Calculated properties

At the r2SCAN meta-GGA level, Nb₂Pd₈In (C2/m) shows an Im ε_inter at ħω = 0.5 eV of 113, an Im ε_inter at ħω = 0.75 eV of 63, an Im ε_inter at ħω = 1 eV of 48, an Im ε_inter at ħω = 1.25 eV of 33, an Im ε_inter at ħω = 1.5 eV of 31 and an Im ε_inter at ħω = 2 eV of 26.
According to r2SCAN+rVV10, Y3Ag3TiSe8 (R-3m) has a minimum titanium–selenium bond distance d_min of 2.62 angstrom, a minimum yttrium–selenium bond distance d_min of 2.84 angstrom and a minimum silver–selenium bond distance d_min of 2.85 angstrom.
At the r2SCAN+rVV10 level, Rb₃La₂CeS₆ (C2/m) shows a Bader partial charge averaged over Rb sites of 0.80 e, a Bader partial charge averaged over La sites of 1.92 e, a Bader partial charge averaged over Ce sites of 1.89 e and a Bader partial charge averaged over S sites of -1.36 e.
According to r2SCAN+U, Fe₄Ti₂O₉ (Cc) has a D_calc of 4.92 g/cm3.
According to r2SCAN meta-GGA, Hf2PdH2 (I4/mmm) has an incompressibility of 154 GPa.
According to r2SCAN meta-GGA, HfRhGa₄ (Cmcm) has a hafnium 5d occupation number per atom of 3.0, an occupied Hf 5d band centre relative to EF of -2.73 eV, a rhodium 4d occupation number per atom of 8.4, an occupied Rh 4d band centre relative to EF of -3.24 eV, a gallium 4s occupation number per atom of 1.0 and an occupied Ga 4s band centre relative to EF of -7.01 eV.
According to HSE06 hybrid DFT, CsBi3Se5 (Pnma) has a calculated Eg^dir of 1.62 eV, a calculated band gap with SOC of 0.89 eV and a calculated minimum direct band gap with spin-orbit coupling of 0.99 eV.
At the HSE06 hybrid DFT level, Cs₂RuBr₂F₄ (Fmmm) shows a calculated energy band gap of 2.07 eV.